Computed values

Cs$_{2}$Te$_{3}$ [Immm, No. 71] by TASK => mean electron effective mass 0.34 electron masses